Calculated properties

r2SCAN+DMFT at 600 K with a fixed double counting, paramagnetic predicts that Th$_5$Co$_9$Si$_{11}$ (space group I$\bar{4}$) (double counting: fixed, bands: r2scan, kelvin: 600) has a paramagnet's gap by DMFT of 0.0 eV, a paramagnet's largest lasting local moment along one axis by DMFT of 0.38 μB and a largest instantaneous local moment along one axis by DMFT of 1.37 μB.
hybrid DFT (HSE06) gives ordered Cd$_{0.5}$Zn$_{1.5}$AsI (space group C2) a volume of 29.5 Å³ per atom.
r2SCAN+rVV10 predicts that a (01$\bar{1}$5)-oriented Ag$_2$GaIO$_6$ surface (space group R$\bar{3}$) has a surface energy of 0.87 J/m².
DFT (r2SCAN) gives Fe$_2$In$_2$Th$_4$GeAsO$_{10}$ (space group P4mm) a largest atomic moment of 2.81 μB, a magnetisation of 0.00 T, a size of the spin polarisation at Fermi level of 0.00 % and a lead of parallel spins over the best other order of -183.3 meV per magnetic atom.
DFT (r2SCAN) gives ThGaAl (space group P-6m2) a volume of 22.7 Å³ per atom.
r2SCAN+D4 gives Ge$_2$As$_2$Te$_5$ (space group P$\bar{3}$m1) a shear modulus of 27 GPa and a Young's modulus of 66 GPa.
DFT (r2SCAN) predicts that ordered In$_{0.4}$Al$_{0.6}$N (space group P6$_3$/mmc) has a formation energy of -0.73 eV per atom.
DFT (r2SCAN) gives a (001)-oriented Ti$_2$CrAl$_5$ surface (space group P4/mmm) a surface energy of 1.85 J/m².
r2SCAN+U gives NdCrO$_3$ (space group Pnma) a formation energy of -3.16 eV per atom.
r2SCAN+U+rVV10 gives Cu$_2$CoSbO$_5$ (space group C2/c) a density of 5.88 g/cm³ and an energy above competing phases of 107 meV/atom.
DFT (r2SCAN) gives Ga$_2$N (space group P3m1) a density of 6.25 g/cm³, an energy above competing phases of 51 meV/atom, a cohesive energy of 3.87 eV/atom and a states at Fermi level of 0.11 per eV per atom.
r2SCAN+U gives MgCd2FeSn2O8 (space group C2) a density of 6.19 g/cm³ and an energy above competing phases of -5 meV/atom.